Computed values

With hybrid DFT (HSE06), we obtain for carbon substituting for antimony (C_Sb) in cubic YPtSb in F-43m a transition level above valence band (0/-1) of 0.01 eV and a transition level below conduction band (0/-1) of 0.78 eV.
With hybrid DFT (HSE06), we obtain for a lutetium interstitial (Lu_i) in orthorhombic Lu3B5O12 in Pmna a transition level above valence band (0/-1) of 6.92 eV and a transition level below conduction band (0/-1) of 0.25 eV.
Calculations on terbium substituting for strontium (Tb_Sr) in monoclinic SrGa2O4 in P21/c (4e site at (0.2, 0.15, 0.2), most favorable growth conditions for the defect) with r2SCAN with HSE06 band edges (remark: further charges may be stable) yield a formation energy with Fermi level in mid gap of -0.44 eV.
With hybrid DFT (HSE06), we obtain for a silicon–vacancy defect pair (Si_Al–v_Al) in AlAs (remark: Si_Al–v_Al can rearrange into a lower defect; v_Al(+1) can rearrange into a lower defect; v_Al can rearrange into a lower defect) a binding energy (positive if they attract) (Fermi level at the valence band's top) of 0.07 eV.
With RPA+ on HSE06's orbitals, we obtain for He migration by the interstitial mechanism in GaAs (zinc-blende, charge 0) a migration barrier (in all three dimensions) of 0.69 eV.
With DFT (r2SCAN), we obtain for a rhombohedral Ni3C(01-12) slab (a half-occupied layer of Ni termination above Ni and C) a work function of 4.6 eV.
Calculations on a neutral missing chlorine atom (v_Cl) in tetragonal LaOCl (under chlorine-rich conditions) with DFT (r2SCAN) yield a formation energy of 4.7 eV.
Calculations on Si on Y's site next to Si on Y's site in cubic Y2O3 in Ia-3 with PBE0 (remark: the host may rearrange around Si_Y–Si_Y(0)) yield a transition level above valence band (+2/0) of 4.85 eV.
Calculations on orthorhombic TiOI in Pmmn with r2SCAN+U+rVV10 yield a site moments (Ti) of 0.70 μB.
Calculations on a missing oxygen atom (v_O) in triclinic K2Zn(H2P2O7)2·2H2O in P-1 (2i Wyckoff site with reduced coordinates (0.05, 0.21, 0.77)) with r2SCAN with HSE06 band edges (remark: further charges may be stable) yield a transition level above valence band (+2/0) of 2.78 eV and a transition level below conduction band (+2/0) of 4.35 eV.
Calculations on a cubic Co4SnS8(110) slab in F-43m (a half-occupied layer of S termination above Co, a half-occupied layer of S and Co2SnS4, from the bulk band edges) with hybrid DFT (HSE06) yield an ionization potential of 6.4 eV.
Calculations on a magnesium–oxygen defect pair (Mg_Si–O_C) in 4H-SiC with hybrid DFT (HSE06) yield a binding energy (positive if they attract) (Mg_Si(-1) + O_C(+2) → Mg_Si–O_C(+1)) of 2.72 eV, a binding energy (positive if they attract) (Mg_Si(-2) + O_C(+2) → Mg_Si–O_C(0)) of 3.56 eV and a binding energy (positive if they attract) (Mg_Si(-2) + O_C(+1) → Mg_Si–O_C(-1)) of 2.64 eV.